Calculated properties

oxygen vacancy in amorphous In–Zn–O (In:Zn = 1:2), O coordination 1 In + 3 Zn, mean of 9 sites by HSE06 (remark: a learned potential made the glass; not checked against measurements) -> lowest single-hop barrier, charge +2, vacancy moving 0.64 eV
fluorine substituting for oxygen in amorphous indium gallium zinc oxide (In:Ga:Zn = 2:1:2), mean value over the sites by DD-PBE0 (remark: a learned potential made the glass; not checked against measurements; a lower hop is often missed; one hop doesn't show how mobile it is) -> minimum single-hop activation energy for F migration, q = +1 1.48 eV
F interstitial in amorphous In-Ga-Zn-O (In:Ga:Zn = 4:1:1), mean value over the sites by DD-PBE0 (remark: a learned potential made the glass; not checked against measurements; a lower hop is often missed; one hop doesn't show how mobile it is) -> minimum single-hop activation energy for F migration, q = -1 0.99 eV